{"compound": "isolated Cu adatom on Cu-doped Ru(0001) (25% substitution in the first layer)", "method": "r²SCAN+rVV10", "remark": "this method missed its lab check on metal adatoms; the slab's magnetism may be an artefact; the added element's arrangement is assumed", "atomic adsorption energy with respect to the isolated atom (negative means binding) [eV]": -3.550}
{"compound": "a single Cu adatom on Cu(111) with Al in a quarter of its top layer", "method": "r²SCAN+rVV10", "remark": "this method missed its lab check on metal adatoms; the added element's arrangement is assumed", "atomic adsorption energy with respect to the isolated atom (negative means binding) [eV]": -3.188}